r²SCAN+rVV10 on rev-vdW-DF2 geometries predicts that an ordered monolayer of the phosphonic acid C4H11O3P (R-PO(OH)2 → RPO3H* + H*, R = butyl, H* on a surface anion) on bare rutile SnO2(110) (3.11 molecules per nm², 2 per cell) (remark: not checked against measurements; sensitive to the slab's thickness; a proton has passed between the heads, so the equation gives their average form) has a ΔE_rxn per molecule (vs uncoated surface + gas, negative if favourable) of -3.95 eV.

r²SCAN+rVV10 on rev-vdW-DF2 geometries predicts that an ordered monolayer of the sulfonic acid C18H38O3S (R-SO3H → RSO3* + ½ H2, R = octadecyl) on pristine (110) face of NiAl (molecular coverage 3.46 nm⁻², 2 per periodic cell) (remark: not checked against measurements) has a ΔE_rxn per molecule (vs uncoated surface + gas, negative if favourable) of -3.29 eV and a work function of the bare surface of 4.88 eV.

BEEF-vdW on rev-vdW-DF2 geometries predicts that an ordered monolayer of the alcohol C10H5F17O (R-OH → RO* + H*, R = 1H,1H,2H,2H-perfluorodecyl, H* on a surface anion) on uncoated rutile-phase TiO2(110) (molecular coverage 2.61 nm⁻², 1 per periodic cell) (remark: not checked against measurements; sensitive to the slab's thickness) has a ΔE_rxn per molecule (vs uncoated surface + gas, negative if favourable) of -1.66 eV.

BEEF-vdW on rev-vdW-DF2 geometries gives an ordered monolayer of the amine C4H11N (R-NH2 → RNH2*, R = butyl) on bare CoSi2(111), ending in a Si-Co-Si trilayer (molecular coverage 5.47 nm⁻², 2 per periodic cell) (remark: not checked against measurements; not every molecule is bonded to the surface) a ΔE_rxn per molecule (vs uncoated surface + gas, negative if favourable) of -0.43 eV.